Computed values

- KLi$_2$F$_3$ (I4/mmm), point defect V$_{\mathrm{Li}}$[0], supercell size: 54 atoms, reference: pure elements: DFT-HSE06 (remark: doubtful: it includes the strain energy of another functional's geometry) formation energy 7.6 eV
- Th$_2$Pd$_2$In (P4/mbm), point defect V$_{\mathrm{In}}$[0], supercell size: 30 atoms, reference: pure elements: DFT-r2SCAN formation energy 2.5 eV
- Al2 Ga1 In1 P4 (I4̄2m), Ga(Al)⁰ center, 40-atom host supercell, chemical potentials taken from the elemental phases: PET-OMat-S (machine-learned potential) formation energy 0.4 eV
- Pt$_2$Cu$_5$Ge (Pbam), point defect V$_{\mathrm{Ge}}$[0], supercell size: 32 atoms, reference: pure elements: DFT-PBEsol (remark: doubtful) formation energy 1.4 eV